* bare alpha-Al2O3 (0001), Si atom (bonded to 3 H and N, and to O of the surface) of intact adsorbed trisilylamine, coverage 0.73 per nm²: r²SCAN+rVV10 (remark: at best metastable, as a reacted form is lower) shortest bond length Si-H 1.48 Å, longest bond length Si-H 1.70 Å, bond length Si-N 2.03 Å, bond length Si-O (to the surface) 1.71 Å, height above the adsorbate-free surface's top heavy atom 1.9 Å